Calculated properties

compound & case & theory & remark & log K for binding at 25 °C \\
\hline
the aqueous equilibrium [Ga(H2O)6]³⁺ + C4H13N3 ⇌ [Ga(C4H13N3)(H2O)3]³⁺ + 3 H2O & ligand, in any protonation state: diethylenetriamine & ωB97M-V/SMD//B3LYP-D4 with 12 explicit outer waters plus a DLPNO-CCSD(T) correction found without them & the same calculation in ωB97M-V/SMD missed its lab check; the method's mean absolute error on like measurements is 2.3 log units & 18.6 \\